DFT results

Crystal  Symmetry  Functional  Result
tetragonal ScTaCo2Bi2  No. 122  r2SCAN with the gap of HSE06, with independent particles  optical constant k of the film at 365 nm 2.88; 365 nm refractive index (RI) of the film 3.33
Pd4Au4Sb  I4/mmm  DFT (PBEsol)  density 15.16 g cm⁻³; E_hull (compound itself excluded from the hull) 55 meV atom⁻¹; density of states at the Fermi level 0.35 per eV per atom
monoclinic PbTi3O7  No. 8  hybrid DFT (HSE06)  E_form -2.8 eV atom⁻¹
orthorhombic BaInO  No. 47  DFT (r2SCAN)  calculated energy gap 0.0 eV